DFT results

## Pbcn GeO2 (001) slab model (α-PbO2 prototype, 6 cation layers, no substrate), indexed on a 4.3 × 5.3 × 4.8 Å cell, bare
r²SCAN on r²SCAN+rVV10 geometries results
remark: not checked against measurements
specific surface energy (mean of both faces): 1.42 J/m2